monolayer MoS2, after adsorbing 1.4 H per nm², 1.40 nm² cell by r2SCAN+rVV10 (remark: from a provisional projection) → average ICOHP of the H-S bonds for added H coordinated to 1 S -6.06 eV, mean hydrogen–sulfur bond order (ICOBI) for added hydrogen bound to 1 S 0.75